monoclinic CsCdZnCl5 (space group No. 15) by r2SCAN+rVV10 => E_f -1.67 eV per atom
monoclinic Pd2Ag4Au3 (space group No. 12) by r2SCAN => E_f -0.12 eV per atom